First-principles data

crystal; system; functional; remark; result
H-terminated Si(001)-(2×1) under −1.5% in-plane strain; reaction H* + H* → H2(g) (recombinative desorption) at the two atoms of one dimer (Si-H and Si-H), periodic surface cell, 2.29 nm²; transition-state theory on rev-vdW-DF2//r2SCAN+rVV10; r2SCAN+rVV10 missed its lab check on barriers; "base-10 logarithm of the barrier-crossing rate constant in s⁻¹ at 400 °C -5.0; base-10 logarithm of the barrier-crossing rate constant in s⁻¹ at 600 °C -0.8; base-10 logarithm of the barrier-crossing rate constant in s⁻¹ at 800 °C 1.9; base-10 logarithm of the barrier-crossing rate constant in s⁻¹ at 1000 °C 3.7"
hydroxylated low-quartz SiO₂(0001) with 9.7 geminal Si-OH per nm²; etch step (*O)2Si(OH)2 + HF(g) + HF(g) → (*O)2SiF(OH) + HF(g) + H2O(g) (HF replacing OH, with a second HF as the proton's relay), 1.44 nm^2 surface supercell; transition-state theory on rev-vdW-DF2//r2SCAN+rVV10; "r2SCAN+rVV10 missed its lab check on barriers; the products lie above the transition state"; "log10 of the first-order rate constant in s⁻¹ for reaction of the adsorbed reactant at 25 °C 0.8; log10 of the first-order rate constant in s⁻¹ for reaction of the adsorbed reactant at 250 °C 5.4; log10 of the first-order rate constant in s⁻¹ for reaction of the adsorbed reactant at 600 °C 7.7"